First-principles data

Formula  Method  Result
BaPdS2(110) (Cmcm) with a C(0001) (P63/mmc) overlayer  r2SCAN+rVV10  closest atomic contact across the interface 3.25 Å; interfacial dipole shift 0.725 eV
Sr2GeSe4(010) (Ama2) with an YPd3(100) (Pm-3m) overlayer  r2SCAN+rVV10  closest atomic contact across the interface 2.40 Å; interfacial dipole shift 1.63 eV
TaAs(001) (I41md) with a La(0001) (P63/mmc) overlayer, lattice match 3  r2SCAN+rVV10  closest atomic contact across the interface 3.22 Å; contact potential difference -0.901 eV
CrSi2(10-10) (P6222) with a TiN(100) (Fm-3m) overlayer  r2SCAN+rVV10  closest atomic contact across the interface 1.90 Å